We ran r²SCAN on an O atom (bonded to 2 In and 1 Zn; 2.43 Å from the defect) at interstitial H (charge -1; as a hydroxyl; nearest metals Zn at 2.3 Å, In at 2.5 Å, In at 2.6 Å, In at 3.0 Å and Ga at 3.5 Å) in low-density a-InGaZnO4 model with ρ = 5.53 g·cm⁻³ (remark: not checked against measurements; a learned potential made the glass; metals trap two of the electrons, and in HSE06 such forms are almost never as stable as charge +1; includes a lasting rearrangement of the glass; without the cell's charged background, about 0.2 eV higher per unit of positive charge; with the core hole its sign may differ) and found that its initial-state contribution to the O 1s binding energy shift from the average over O atoms in the defect-free film is -0.69 eV and its defect-induced initial-state shift in the O 1s binding energy of the same atom is -0.62 eV.